Calculated properties

PET-OMat-S (machine-learned potential) predicts that trigonal Pb$_{3}$Ag$_{2}$Zn$_{2}$P$_{4}$ (lead silver zinc phosphide) (P$\bar{3}$m1, No. 164) has a C$_{44}$ of 21.88 GPa, an isotropic Poisson ratio (VRH) of 0.345, a longitudinal sound speed in the polycrystalline material of 3.410 km s⁻¹, a transverse acoustic velocity v$_{T}$ in polycrystalline form of 1.661 km s⁻¹ and an elastic Debye temperature θ$_{D}$ of 197.3 K.
r2SCAN predicts that rhombohedral TiVN$_{2}$ (titanium vanadium nitride) (R$\bar{3}$m, No. 166) has an E$_{f}$ of -1.6 eV atom⁻¹.
evGW@r2SCAN gives cubic ordered Zr$_{0.75}$Ti$_{0.25}$O$_{2}$ (P$\bar{4}$3m, No. 215) (under an applied pressure of 7.5 GPa) a calculated smallest direct gap of 6.258 eV.
PBEsol+DMFT predicts that cubic Cu$_{6}$InO$_{8}$ (copper indium oxide) (Fm$\bar{3}$m, No. 225) has a calculated E$_{g}$ of 0.0 eV.
PBEsol predicts that orthorhombic V$_{2}$WO$_{8}$ (vanadium tungsten oxide) (Cmm2, No. 35) (-0.5% equibiaxial strain in (001)) has a harmonic average of the effective mass of holes over crystal directions of 1.832 m0, a strain-induced change in total energy of 0.859 meV/atom and an avg. in-plane stress (+ = tension) of -1.979 GPa.
rev-vdW-DF2 predicts that WTa2S4Se2 (P3m1) has an E$_{f}$ of -1.0 eV atom⁻¹.
PBEsol gives SrTiIrAl (F-43m) (remark: without LO-TO splitting) a highest phonon wavenumber at q = 0 (without LO–TO splitting) of 277 cm⁻¹.
r2SCAN gives rhombohedral SrScS$_{2}$ (strontium scandium sulfide) (R$\bar{3}$m, No. 166) an E$_{f}$ of -2.2 eV atom⁻¹.